DFT results

crystal & space group & theory & result \\
\hline
antiperovskite Co3CuN & - & LAK & formation energy 0.06 eV/atom \\
MgHfIrAl & F-43m, #216 & SevenNet-0 (machine-learned potential) & bulk modulus 132 GPa \\
Li2ThGeSe2S2 & P2/m, #10 & r2SCAN & calculated band gap 1.21 eV \\
CuIrGeS4 & Imma, #74 & PBEsol & electron effective mass 0.39 m_e \\